First-principles data

Within GW (G₀W₀@r²SCAN), ullmannite-type IrSbSe is found to have a calculated band gap Eg of 1.50 eV. Experiment gives undoped AgInTe2 (chalcopyrite, I-42d) a band gap of 0.96 eV. Within HSE, the Mo_{In} defect in AgInTe2 in I-42d (on 1 of 8 sublattice sites) is found to have a calculated widest gap in the density of states around EF of 0.625 eV, a calculated highest occupied to lowest unoccupied eigenvalue gap of 0.625 eV, a net spin magnetisation per cell of 1 μ_B and a highest spin moment of any atom of 0.834 μ_B. A (101) film of Nb5Al3 (about 11 Å thick) was studied in HSE, where its work function Φ equals 4.26 eV. The Fe_{Co} defect in tetragonal Mg2CoH5 (on 1 of 8 sublattice sites) was studied in GGA-PBEsol (remark: doubtful: the moment doesn't fit the electron count, so bands are partly filled on this k-mesh), where its net spin magnetisation per cell equals 0.574 μ_B and its highest spin moment of any atom equals 0.199 μ_B. Within GGA-PBEsol, the neutral Ga_{Al} defect (9-fold site) in Ca2GaAl2 in C2/m (pure-element reservoirs, 30-atom supercell) is found to have an energy of formation of -0.56 eV. The Cl_{Ge} defect in cubic Mg2Ge (on 1 of 16 sublattice sites) was studied in MACE-MPA-0 (machine-learned potential), where its energy of substitution equals 0.00 eV. Within GGA-PBEsol, the neutral V_{As} defect in CsH6AsC2Se2 in C2/c (pure-element reservoirs, 48-atom supercell) is found to have an energy of formation of 1.63 eV. Within DFT-LDA, a neutral B interstitial in SrAuZn3 in I4mm (25-atom cell, from the pure elements) (remark: doubtful: it includes the strain energy of another functional's geometry) is found to have an energy of formation of 1.46 eV. The neutral Nb_{Ti} defect (site 3 of 3) in Zr2Ti3NbN6 in P3m1 (pure-element reservoirs, 48-atom supercell) was studied in HSE (remark: doubtful: it includes the strain energy of another functional's geometry), where its energy of formation equals 1.15 eV. A (010) film of Pd8AgZn2 (about 10 Å thick (on the ordered crystal's own axes), with Pt for the outermost Pd) was studied in GGA-PBEsol, where its average nearest-neighbor distance equals 2.573 Å, its z_max − z_min of the atomic positions equals 9.169 Å and its nearest-neighbour distance from a substitution site to the rest of the slab equals 2.489 Å. Within r²SCAN, a neutral Ni-on-Fe antisite (next to 4 Co, 4 Ni and 4 Pt) in Fe2CoPt2Ni3 in P4mm (32-atom cell) is found to have an average displacement of first-nearest-neighbor atoms away from the defect site of -0.003 Å and a maximum change in position of a host atom of 0.017 Å. Within LAK, Ta3NbCo8Al4 in Pm-3m is found to have a net magnetization of 0.50 Bohr magnetons per atom. Within HSE, CuAg3Zn2Si2S8 in P1 is found to have an Ag–neighbour distance averaged over the 4 closest atoms of 2.545 Å. Sr substituting for Ba in BaAg2Sb2 in Cmme (1 in 6) was studied in HSE, where its energy of substitution equals 0.42 eV. Within AM05, GaAl3N3As in P3m1 is found to have a near-Fermi-level density of states (DOS, window half-width ≈ 0.4 eV) of 0.129 states/eV per atom. Within DFT-LDA, Zr4N3 in I4/mmm (remark: doubtful: it includes the strain energy of another functional's geometry) is found to have a heat of formation of -2.08 eV atom⁻¹.